DFT results

Calculations on La₂ZnPtO₆(010) surface (P2₁/c, monoclinic) (8.6 Å thick layer) with hybrid DFT (HSE06) yield a calculated band gap of 1.78 eV.